First-principles data

| compound | symmetry | system | functional | result |
|---|---|---|---|---|
| HgZn7S6Se2 | Cm, no. 8 | neutral zinc vacancy (site 5 of 7), 32-atom cell, from the pure elements | PBE | defect formation enthalpy ΔHf 3.34 eV |
| columbium | - | (001)-oriented surface, 4.9 Å film | MS2 | density of states within about 0.2 eV of the Fermi energy 0.907 states/eV per atom |